{"compound": "short-circuited W(110)/Hf0.5Zr0.5O2(001)/W(110) capacitor with a polar Pca2_1 film", "system": "8 cation planes thick, ordered alloy, bcc W strained to fit the film, abrupt single-domain model, polarization counted from cubic fluorite, with Mo in place of the metal of the electrode's first plane at its top interface, at the bottom electrode", "method": "TASK on r²SCAN+rVV10 geometries", "remark": "the same calculation in r2SCAN+rVV10 missed its lab check; includes any change in the interface's bonding", "change in the electron barrier on polarization switching (pointing away from the electrode minus toward it) [eV]": -0.57}
{"compound": "C at an interstitial site near the interface between (1-100)-oriented 4H-SiC and its SiO2 overlayer", "system": "1.1 Å from interface 1 on the a-SiO2 side, q = +2: 1 C + 1 O neighbours, q = -2: 1 O neighbours", "method": "HSE06", "remark": "one site in one model; its rebonding leaves an atom further out short of a bond", "net spin moment (charge state 0) [μB]": 0.00, "length of the C atom's shortest bond, to O (charge state 0) [Å]": 1.133, "intrinsic atomic orbital (IAO) charge of the C atom (charge state 0) [e]": 0.55}
{"compound": "heavily Si-doped GaAlAs2 (P-4m2) with 6.25% substitution on the Al sublattice (6.8×10²⁰ cm⁻³)", "system": "ordered alloy supercell, periodic charge-neutral doping, pristine r2SCAN lattice constants, SOC not included", "method": "r2SCAN", "remark": "not checked against measurements; the sampled k-points may miss some valleys", "Fermi level above the conduction band edge (undoped host with as many electrons in jellium) [eV]": 0.434}
{"compound": "amorphous In-Zn oxide (In:Zn = 1:2)", "system": "In atom (with a share of the trapped electrons; neighbours O at 2.13, 2.25 and 2.27 Å; nearest metal Zn at 3.07 Å; 2.42 Å from the defect) at interstitial H (charge -1; as a hydroxyl; nearest metals In at 2.4 Å, Zn at 2.5 Å, Zn at 2.5 Å, In at 2.6 Å and Zn at 3.4 Å)", "method": "r2SCAN", "remark": "a learned potential made the glass; it may ionize in a larger cell; metals trap two of the electrons, and in HSE06 such forms are almost never as stable as charge +1", "gain of s electrons in the atom's sphere (relative to the same atom without the defect)": 0.29}